Calculated properties

With r2SCAN+rVV10, we obtain for the reaction SiH4(g) → SiH3* + H* (dissociative adsorption; SiH3 goes to the Ge atom and H to the Si atom) at two neighbouring rebonded atoms at a step's foot (bare Si and bare Ge) on H-covered Si(001)-(2×1) with rebonded SB step edges, apart from the reacting sites (4.73 nm² cell) (remark: not checked against measurements) a binding energy before reaction (negative if bound) of -0.32 eV and an energy of reaction, from isolated reactants to product of -2.29 eV. Calculations on the etch step (*Ge)2(*GeH)GeH + NH3(g) → (*Ge)(*GeH)GeH(NH2) + *GeH (NH3 breaking the Ge-Ge back bond) on Ge(100)-(2×1):H with one H per dimer atom (1.28 nm² cell) with HSE06-D3(BJ)//r2SCAN+rVV10 (remark: not checked against measurements) yield a binding energy of the reactant to the surface (negative if bound) of -0.28 eV and a ΔE_rxn from isolated reactants to product of 1.01 eV. Calculations on the reaction O-H* + HfCl4 → O-HfCl3* + HCl (first ligand exchange) on Si(100)-(2×1):OH,H with one OH and one H per dimer and the OH groups aligned along one side of the row (1.18 nm² cell) with RPBE//r2SCAN+rVV10 (remark: not checked against measurements) yield a binding energy before reaction (negative if bound) of 0.28 eV, a reaction energy from separated reactants to separated products of 0.18 eV, a product-complex energy relative to the separated reactants (products adsorbed, not yet desorbed) of 0.50 eV and an energy required to desorb the gaseous product of -0.31 eV. With ωB97M-V//r2SCAN+rVV10, we obtain for the ligand transfer O* + Hhfac → O-H* + hfac*, which hands hfac to a top Hf atom (originally bonded to 5 O) on bare amorphous HfO2 (1.19 nm² cell) (remark: not checked against measurements; one patch of a glass that a learned potential made) an initial-state adsorption energy E_ads (negative values indicate binding) of -1.73 eV and a reaction energy referenced to the separated reactants of -3.43 eV.